First-principles data

Crystal & Space group & Case & Functional & Remark & Single-band carrier concentration at 295 K from the absolute value of the mean R_H [×10²² cm⁻³] & Hall-effect mobility at 295 K per nm of carrier mean free path [cm2/V·s] \\
\hline
LuPdGe & Imm2, #44 & DFT-r2SCAN optimised structure, a_0 < c_0 < b_0 & HSE06 + Boltzmann transport with a constant mean free path & the same calculation in r2SCAN missed its lab check; so anisotropic that a polycrystal's value can lie far from the mean & 1.76 & 1.30 \\
Nb7B4C4 & Immm & r2SCAN structure, axes a < b < c & PBEsol + Boltzmann transport with a constant mean free path & the same calculation in r2SCAN missed its lab check; so anisotropic that a polycrystal's value can lie far from the mean & 1.08 & 2.88 \\